With HSE06-D3(BJ)//r2SCAN+rVV10, we obtain for the reaction Al* + 3 F* + TMEDA(g) → Al vacancy + AlF3(TMEDA)(g) (TMEDA = tetramethylethylenediamine) at a top Al atom (originally bonded to 6 F) on six-coordinate site of α-AlF₃(011̄2) (periodic surface cell, 1.92 nm² in area) (remark: not checked against measurements) an overall reaction energy per atom removed of 3.19 eV. Calculations on an O atom (bonded to 1 Ga and 3 Zn; 3.07 Å from the defect) at interstitial H (charge -1; as H on metal; nearest metals Zn at 1.7 Å, Zn at 2.0 Å, In at 2.4 Å, In at 2.8 Å and Ga at 3.6 Å) in amorphous In-Ga-Zn oxide (In:Ga:Zn = 2:3:1) with DFT-r2SCAN (remark: not checked against measurements; a learned potential made the glass; usually not the lowest form at this charge; includes a lasting rearrangement of the glass; without the cell's charged background, about 0.2 eV higher per unit of positive charge; with the core hole its sign may differ) yield an initial-state O 1s binding-energy shift (relative to its element's mean in the defect-free film) of 0.47 eV and an initial-state O 1s binding-energy shift (relative to the same atom without the defect) of 0.04 eV. With RPBE//r2SCAN+rVV10, we obtain for the reaction In(tfac)2* + F* + Htfac(g) → In(tfac)3* + HF(g) (tfac = trifluoroacetylacetonate) at a top In atom (originally bonded to 6 F) on (011̄2)-oriented InF₃ surface (periodic surface cell, 1.17 nm² in area) (remark: not checked against measurements; a state may be metastable; crowded by its periodic images) a reaction energy of the ligand's uptake of 2.39 eV. Calculations on cleavage of the Y(NCO)₂–NCO bond in gas-phase Y(NCO)₃ with ωB97M-V//ωB97X-D3(BJ) (remark: not checked against measurements) yield a bond dissociation energy at 0 K of 5.32 eV. Calculations on the reaction MoH2Cp2* + O* → MoH2(cyclo[CCHCHCHCH])(Cp)* + OH* on Mo(110) with RPBE//rev-vdW-DF2 (remark: an adsorbate's ring lies on the surface, and has nearly left its metal) yield an activation barrier from the separately adsorbed reactants of 1.58 eV. Calculations on a surface Hf atom (bonded to 6 O, and to F of the adsorbate; 1.6 Å below the adsorbate-free surface's top heavy atom) beside intact adsorbed SiMe3F on OH-terminated m-HfO₂(1̄11) (terminal OH: 2.3 nm⁻², bridging OH: 2.3 nm⁻²) (adsorbed at a surface density of 0.76 × 10¹⁴ per cm²) with HSE06 ΔSCF on r2SCAN+rVV10 geometries (remark: its lab check passed, but had no case like this; its calibration, in a metal, may not carry over; at best metastable, as a reacted form is lower; less sure for a transition metal in a compound) yield a core-level Hf 4f7/2 binding energy (from the vacuum level of the adsorbate-free surface, calibrated to one measured line) of 21.70 eV. Calculations on an O atom (bonded to 1 Ga and 2 Zn at 1.87 to 1.95 Å) in a-GaZnO (Ga:Zn = 1:5) (melt-quench model no. 7, without defects) with r2SCAN with semicore states (remark: such values missed their lab check; a learned potential made the glass) yield a quadrupole coupling C_Q of ¹⁷O of 4.62 MHz. With rev-vdW-DF2, we obtain for the band of the Al-O stretch of OH bonded to two Al and Zn (one mode per cell) at the reacting site after the step O-SiMe3* + ZnEt2 → O-ZnEt* + SiMe3Et (earlier: SiMe3(NMe2) binds at O-H and loses NMe2 as HNMe2) on hydroxylated α-Al₂O₃(0001) surface with 15.3 bridging OH groups per nm² (computational cell 1.4 nm² in area) (remark: not checked against measurements; the product may have lower forms; less sure, as it couples to atoms that were held) an infrared intensity (per cell, field normal to the surface) of 5.3 km/mol. With TASK on r2SCAN geometries, we obtain for Zn₂SnO₄ (P₄₁₂₂) doped to 1.5×10²¹ cm⁻³ with Ce on the Zn sublattice (6.25% of sites) (ordered neutral dopants, site CN = 4 (O neighbors), undoped-host lattice (r2SCAN), site sym. 2, w/o SOC) (remark: not checked against measurements) a mean energy of the lowest majority-spin Ce f level in the conduction band (above the valence band edge) of 3.74 eV, a bottom of the lowest majority-spin Ce f level in the conduction band (above the valence band edge) of 3.73 eV, a top of the lowest majority-spin Ce f level in the conduction band (above the valence band edge) of 3.78 eV, a filling of the lowest majority-spin Ce f level in the conduction band of 100 % and a share on Ce of the lowest majority-spin Ce f level in the conduction band of 96 %. Calculations on an unsupported (0001) film with a thickness of 3.01 nm, made of Ti in P6₃/mmc (thickness of 13 atomic planes) with PBEsol on rescaled r2SCAN geometries (remark: functionals differ widely on its moments) yield a largest atomic magnetic moment of 0.10 μB, a lowest atomic magnetic moment (negative if opposed to the largest) of -0.02 μB and a net sum of the atomic magnetic moments (per 13-atom cell) of 0.16 μB. Calculations on a silicon vacancy close to the Si(001)/Si₂N₂O interface (2.1 Å into the Si from interface 2, at a site bonded to 4 Si) with DFT-HSE06 (remark: one site in one model; one charge is only metastable; this method missed its lab check) yield a vertical level above valence band of Si (charge +2 to +1) of 0.10 eV, a relaxation energy after the vertical transition (charge +2 to +1) of 0.29 eV and a mass-weighted displacement ΔQ between the charge states (+2/+1) of 2.5 amu^½ Å. Calculations on the reaction SiCl* → Cl* + Si* on Si-terminated tetragonal WSi2(112) precovered with 12.1 O per nm² (slab area 1.24 × 10⁻¹⁴ cm² per cell) with r2SCAN+rVV10//rev-vdW-DF2 (remark: the same calculation in rev-vdW-DF2 missed its lab check on clean surfaces' barriers; the barrier may be far too high, as the path may not begin at the reactant's lowest pose; the saddle has no imaginary mode on a rigid slab; the surface itself rearranges; the layer rearranges into a higher form than its reference, and a lower one may exist; may include a further rebuilding of the surface) yield an energy of the transition state less that on the clean surface, both relative to the gas of 0.63 eV. With HISS, we obtain for a V_N–H pair near the SiO₂/GaN heterointerface on the polar faces (in the GaN, 1.3 Å away from interface 1 with SiO₂, gallium face (0001)) (remark: one site in one model; the defect moves or rebonds away from this site; includes a wider rearrangement of the stack; its depth differs with its charge; not checked against measurements) a binding energy (positive if bound) relative to a free H atom (charge +1 before and after) of 1.95 eV, a binding energy (positive if bound) relative to a free H atom (charge 0 before and after) of 3.39 eV and a binding energy (positive if bound) relative to a free H atom (Fermi level at the CBM of GaN) of 2.89 eV. With r2SCAN+rVV10, we obtain for the etch step (*O)Si(OH)3 + H2O(g) → *OH + Si(OH)4(g) (H2O breaking the last Si-O back bond, with a neighbouring group of the surface as the proton's relay; once the site has reacted with 2 H2O) on amorphous Si₂N₂O terminated with 1.7 NH₂, 3.4 OH and 3.4 NH groups per nm² (scission of the 1.68 Å bond at the Si with starting Si-O bonds of 1.62, 1.63, 1.63 and 1.68 Å, in-plane cell area 1.18 nm²) (remark: one patch of a glass that a learned potential made; one site of one small amorphous model; the saddle covers only a later part of the step; the surface is metastable, as it has a lower form) a Si-O distance at the transition state (a bond that the reaction forms) of 2.02 Å, a N-H distance at the transition state (a bond that the reaction forms) of 2.37 Å, a O-H distance at the transition state (a bond that the reaction forms) of 1.71 Å, a O-H distance at the transition state (a bond that the reaction breaks) of 0.98 Å, a N-H distance at the transition state (a bond that the reaction breaks) of 1.03 Å and a Si-O distance at the transition state (a bond that the reaction breaks) of 3.12 Å. Calculations on an ordered monolayer of the alcohol C12H26O (R-OH → RO* + H*, R = dodecyl, H* on a surface anion) on bare wurtzite ZnO(10-10) (4.47 molecules per nm², 3 per cell) with rev-vdW-DF2 (remark: this kind of calculation missed its lab check; such changes were mostly too negative; protons moved, so the layer isn't quite the equation's product) yield a change in work function on coating (the step in the vacuum level, with no band bending) of -0.95 eV. With a collision-limit estimate on r2SCAN-D4//PBE0-D3(BJ), we obtain for the gas-phase reaction Ti(OMe)3(OEt) → Ti(OMe)3 + OEt (remark: not checked against measurements) a log10 of an upper bound on the high-pressure rate constant in s⁻¹ (200 °C) of -23.1, a log10 of an upper bound on the high-pressure rate constant in s⁻¹ (300 °C) of -15.5 and a log10 of an upper bound on the high-pressure rate constant in s⁻¹ (400 °C) of -10.1.